DFT results

Zn_Hf point defect close to the interface of amorphous HfO2 on amorphous In3GaZn2O8, 0.1 Å into the amorphous In3GaZn2O8 from interface 1, at a site bonded to 6 O by DFT-HSE06 (remark: one site in one model; the glass itself may hold the carrier; involves a charge at which the stack's own anions bond to each other; this method missed its lab check) → transition level above valence band of amorphous In3GaZn2O8 (0/-2) 1.44 eV, transition level below conduction band of amorphous In3GaZn2O8 (0/-2) 0.82 eV, transition level above valence band of amorphous HfO2 (0/-2) 1.85 eV, transition level below conduction band of amorphous HfO2 (0/-2) 3.70 eV